With RPBE on rescaled PBEsol geometries, we obtain for the step along [010] on the (100) surface of Cu (Fm-3m) (unreconstructed, one layer high) (remark: not checked against measurements; not resolved from the numerical error) a step-step repulsion coefficient A (in an energy per length of A/w² for terraces of width w) of 169 meV Å. Calculations on the step edge parallel to [011] between (100) terraces of Ir (Fm3̄m) (unreconstructed, one layer high) with RPBE on rescaled PBEsol geometries (remark: not checked against measurements; not converged with the slab's thickness or the k-mesh; fitted to a few narrow terraces) yield a step-step repulsion coefficient A (in an energy per length of A/w² for terraces of width w) of 290 meV Å. Calculations on the step edge parallel to [1̄21̄0] between (101̄0) terraces of Ru (P6₃/mmc) (unreconstructed, one layer high) with RPBE on rescaled PBEsol geometries (remark: not checked against measurements; not resolved from the numerical error) yield a step-step repulsion coefficient A (in an energy per length of A/w² for terraces of width w) of 416 meV Å.